Simulation summary

r²SCAN gives palladium copper boride (Pd3Cu2B) (#65) an optical reflectivity R at 450 nm of 53 %, an optical reflectivity R at 550 nm of 60 %, an optical reflectivity R at 633 nm of 63 % and an optical reflectivity R at 650 nm of 63 %.
r²SCAN gives calcium platinum germanide (Ca2Pt4Ge3) (#64) an optical reflectivity R at 450 nm of 42 %, an optical reflectivity R at 550 nm of 53 %, an optical reflectivity R at 633 nm of 59 % and an optical reflectivity R at 650 nm of 60 %.
r²SCAN gives the Y-Ni-Zn compound YNiZn11 (#12) an optical reflectivity R at 450 nm of 61 %, an optical reflectivity R at 550 nm of 57 %, an optical reflectivity R at 633 nm of 59 % and an optical reflectivity R at 650 nm of 59 %.
r²SCAN gives the Sc-Hf-Pt compound ScHf2Pt2 (#127) an optical reflectivity R at 450 nm of 47 %, an optical reflectivity R at 550 nm of 55 %, an optical reflectivity R at 633 nm of 57 % and an optical reflectivity R at 650 nm of 57 %.
r²SCAN gives the Y-In compound Y3In (#221) an optical reflectivity R at 450 nm of 41 %, an optical reflectivity R at 550 nm of 52 %, an optical reflectivity R at 633 nm of 63 % and an optical reflectivity R at 650 nm of 64 %.
r²SCAN gives the La-Rh-Ga compound LaRhGa11 (#12) an optical reflectivity R at 450 nm of 72 %, an optical reflectivity R at 550 nm of 70 %, an optical reflectivity R at 633 nm of 73 % and an optical reflectivity R at 650 nm of 74 %.
r²SCAN gives CaY2GaN (P4/mmm) an optical reflectivity R at 450 nm of 46 %, an optical reflectivity R at 550 nm of 47 %, an optical reflectivity R at 633 nm of 43 % and an optical reflectivity R at 650 nm of 42 %.
r²SCAN predicts that Sc3OS (#63) has an optical reflectivity R at 450 nm of 35 %, an optical reflectivity R at 550 nm of 47 %, an optical reflectivity R at 633 nm of 50 % and an optical reflectivity R at 650 nm of 50 %.
r²SCAN predicts that Ca3Mg2Ag3 (P63/mcm) has an optical reflectivity R at 450 nm of 66 %, an optical reflectivity R at 550 nm of 73 %, an optical reflectivity R at 633 nm of 77 % and an optical reflectivity R at 650 nm of 76 %.
r²SCAN gives the Nb-Au-Zn compound NbAu4Zn3 (#123) an optical reflectivity R at 450 nm of 59 %, an optical reflectivity R at 550 nm of 56 %, an optical reflectivity R at 633 nm of 58 % and an optical reflectivity R at 650 nm of 61 %.
r²SCAN predicts that Y4AuSe2S (P2/m) has an optical reflectivity R at 450 nm of 31 %, an optical reflectivity R at 550 nm of 36 %, an optical reflectivity R at 633 nm of 38 % and an optical reflectivity R at 650 nm of 39 %.
r²SCAN predicts that the In-Al compound In2Al (#140) has an optical reflectivity R at 450 nm of 89 %, an optical reflectivity R at 550 nm of 89 %, an optical reflectivity R at 633 nm of 89 % and an optical reflectivity R at 650 nm of 89 %.
r²SCAN gives MgPdAg (P63/mmc) an optical reflectivity R at 450 nm of 50 %, an optical reflectivity R at 550 nm of 58 %, an optical reflectivity R at 633 nm of 83 % and an optical reflectivity R at 650 nm of 86 %.
r²SCAN predicts that PrPdCd (P-62m) has an optical reflectivity R at 450 nm of 44 %, an optical reflectivity R at 550 nm of 54 %, an optical reflectivity R at 633 nm of 55 % and an optical reflectivity R at 650 nm of 55 %.
r²SCAN predicts that BaMg12Au6 (R-3m) has an optical reflectivity R at 450 nm of 72 %, an optical reflectivity R at 550 nm of 75 %, an optical reflectivity R at 633 nm of 73 % and an optical reflectivity R at 650 nm of 73 %.
r²SCAN gives VRh6Ga (P4/mmm) an optical reflectivity R at 450 nm of 73 %, an optical reflectivity R at 550 nm of 75 %, an optical reflectivity R at 633 nm of 74 % and an optical reflectivity R at 650 nm of 74 %.